First-principles data

[DFT (PBEsol)] alpha-Ta2C [P-3m1], W-for-Ta substitution (WTa), 1 out of 18: substitution energy = 0.73 eV
[SevenNet-l3i5 (machine-learned potential)] AlF3 [Cmcm], Pb substituting for Al (site 1 of 2), 1 in 6: substitution energy = 6.97 eV
[PET-MAD-S 1.6 (machine-learned potential)] monoclinic Pb3Sn2S2Se3 [Cm], Bi-for-Pb substitution (BiPb) (site 1 of 3), 1 out of 9: substitution energy = 0.86 eV
[MACE-MPA-0 (machine-learned potential)] rhombohedral TlAlPAs [R3m], Ti-for-Tl substitution (TiTl) (next to 1 As and 3 P), 1 out of 8: substitution energy = -1.50 eV
[DFT-LDA] trigonal ordered Ta0.5Nb0.5S1.5Se0.5 [P3m1], Bi-for-Ta substitution (BiTa), 1 out of 4 (remark: doubtful: it includes the strain energy of another functional's geometry): substitution energy = 4.55 eV
[r2SCAN meta-GGA] monoclinic scandium indium gallium nitride Sc3InGa2N6 [Cm], O-for-N substitution (ON) (next to 1 Ga and 5 Sc), 1 out of 12: substitution energy = -2.19 eV
[vdW-DF-cx] hexagonal lithium cadmium carbide LiCdC12 [P6/mmm], Pb-for-Cd substitution (PbCd), 1 out of 4 (remark: doubtful: it includes the strain energy of another functional's geometry): substitution energy = 1.06 eV
[MACE-MPA-0 (machine-learned potential)] PdSe2 [Pa-3], Co substituting for Pd, 1 in 8: substitution energy = 0.16 eV
[PBEsol+D3] trigonal ordered Mg0.25Cd0.5Zn0.25O [P3m1], Sb-for-Mg substitution (SbMg), 1 out of 4 (remark: doubtful: it includes the strain energy of another functional's geometry): substitution energy = 3.92 eV
[DFT (PBE)] cubic Laves phase HfZn2, Au-for-Zn substitution (AuZn), 1 out of 16: substitution energy = -0.33 eV
[rSCAN] trigonal scandium indium nitride Sc2InN3 [P-3m1], Si-for-N substitution (SiN) (next to 3 In and 3 Sc), 1 out of 12 (remark: doubtful: it includes the strain energy of another functional's geometry): substitution energy = 6.34 eV
[DFT (PBEsol)] tetragonal KNb4O5F [P4/mmm], B-for-O substitution (BO) (4-fold site), 1 out of 15: substitution energy = 7.45 eV
[r2SCAN meta-GGA] tetragonal ordered W0.5Mo0.5O3 [P4cc], Ta-for-Mo substitution (TaMo), 1 out of 4 (remark: doubtful: it includes the strain energy of another functional's geometry): substitution energy = -1.24 eV
[DFT (PBEsol)] A-type Lu2O3, Sc-for-Lu substitution (ScLu), (0001)-oriented, in-plane biaxial strain of -1.5%, 1 of 12 sites doped: substitution energy = 0.02 eV
[DFT (PBEsol)] KMgP [Cmme], Ca substituting for K, under -4.5% of biaxial strain in the (110) plane (on the ordered crystal's own axes), 1 in 8: substitution energy = 0.56 eV
[r2SCAN meta-GGA] trigonal ordered MoS0.25Se0.75Te [P3m1], As-for-Te substitution (AsTe) (site 4 of 4), 1 out of 12 (remark: doubtful: it includes the strain energy of another functional's geometry): substitution energy = 0.58 eV
[MACE-MPA-0 (machine-learned potential)] FePdSi4 [R-3m], Ni substituting for Pd, 1 in 4: substitution energy = -0.48 eV
[r2SCAN meta-GGA] monoclinic Si2GeN4 [P21/m], C-for-N substitution (CN) (site 3 of 4), 1 out of 16 (remark: doubtful: it includes the strain energy of another functional's geometry): substitution energy = 3.12 eV
[r2SCAN+D3(BJ)] trigonal ordered Zr0.5Ti0.5S1.5Se0.5 [P3m1], Cl-for-Se substitution (ClSe), 1 out of 4: substitution energy = -0.87 eV
[DFT (PBEsol)] cubic ordered Cs0.5Rb0.5SbO3 [Fm-3m], Sr-for-Rb substitution (SrRb), 1 out of 4: substitution energy = -5.01 eV
[PET-OMat-S (machine-learned potential)] rhombohedral Mg2PCl [R3m], S-for-Cl substitution (SCl), at a (0001) biaxial strain of +1.2% (ordered structure's axes), site fraction 1/7: substitution energy = 0.49 eV
[DFT (PBE)] monoclinic ordered Mg0.375Zn0.625O [Cm], Ag-for-Zn substitution (AgZn) (site 4 of 4), 1 out of 10: substitution energy = 3.86 eV
[PW91] rhombohedral Mg2Cu3Zn intermetallic [R-3m], In-for-Zn substitution (InZn), 1 out of 4 (remark: doubtful: it includes the strain energy of another functional's geometry): substitution energy = 0.45 eV
[DFT (PBEsol)] Zr2CS MAX phase [P63/mmc], N substituting for C, 1 in 8: substitution energy = -1.56 eV